Calculated properties

gaseous W(CO)4(NMe3)⁺, doublet, rearranged, cation of: tetracarbonyl(trimethylamine)tungsten by ωB97X-D3(BJ) -> shortest d(W–C) 2.019 Å, r(W-N) 2.220 Å